DFT results

formula, symmetry, system, theory, workfunction [eV]
Mn11Ge8, #62, (100) slab, DFT (r2SCAN), 4.61
CsCl-type AlIr, -, (221) slab, r2SCAN+rVV10, 4.88
AuCu II, -, (011) slab, RPBE, 4.60
PdTe5, #10, (110) slab, DFT (r2SCAN), 4.85
Zr4CuAl, I422, (332) surface, DFT (r2SCAN), 3.93
In2Ba5O2, #12, (110) slab, r2SCAN+rVV10, 1.99
Al2CoMn, #123, (103) slab, DFT (r2SCAN), 4.39
NiLaAsH, #129, "(112) slab, NM calculation", DFT (r2SCAN), 3.19